monoclinic WNbTaSi6 (P2, No. 3)
functional: PET-MAD-S 1.6 (machine-learned potential)
remark: without LO-TO splitting
top zone-centre optical mode: 414 1/cm

CsYSeTe (R3m)
functional: DFT-r2SCAN
remark: without LO-TO splitting
top zone-centre optical mode: 191 1/cm

hexagonal NiBa (P63/mmc, No. 194)
functional: DFT-r2SCAN
remark: without LO-TO splitting
top zone-centre optical mode: 264 1/cm

monoclinic SrSiNb2O8 (C2/m, No. 12)
functional: HSE12s
remark: without LO-TO splitting
top zone-centre optical mode: 1001 1/cm